Computed values

According to r²SCAN+rVV10, a surface O atom (bonded to 3 Zr, and to Sn of the adsorbate; 0.4 Å below the adsorbate-free surface's top heavy atom) beside intact adsorbed Sn(NMe2)4 on bare monoclinic-phase ZrO2 (-111) substrate (θ = 0.75 nm⁻²) has a shortest bond length O-Zr of 2.16 Å, a longest bond length O-Zr of 2.37 Å and a bond length O-Sn (to the adsorbate) of 2.38 Å.